First-principles data

| Crystal | Symmetry | Theory | Remark | Heat of formation [eV per atom] |
|---|---|---|---|---|
| Nb4Mo3Ru | Pmmm | PET-OMat-S (machine-learned potential) | - | -0.16 |
| GaAl₄BSb₆ | P3m1 | GGA-PBEsol | - | 0.06 |
| SmS₂ (samarium disulfide) | P4/nmm | rVV10 | - | -1.76 |
| In₂PbZnCl₆ | R3̄ | MS2 | doubtful: it includes the strain energy of another functional's geometry | -0.97 |